First-principles data

[r2SCAN molecular dynamics] HCl-modified H-Si(111) (originally one H on each top Si, 5.2 HCl/nm² added), recoil ejection of H from the surface, single recoil event of 4.203 eV, H knocked outward at 0° to the surface normal, starting 2.27 Å below the highest atom, 1 H-Si bond to the substrate, 1.15 nm² supercell at 0 K: local magnetic moment in the atomic spheres of the H at 1.94 fs = 0.00 Bohr magnetons, local magnetic moment in the atomic spheres of the H at 4.11 fs = 0.00 Bohr magnetons, local magnetic moment in the atomic spheres of the H at 6.85 fs = 0.00 Bohr magnetons, local magnetic moment in the atomic spheres of the H at 11.13 fs = 0.32 Bohr magnetons, local magnetic moment in the atomic spheres of the H at 17.61 fs = 0.35 Bohr magnetons, local magnetic moment in the atomic spheres of the H at 29.04 fs = 0.35 Bohr magnetons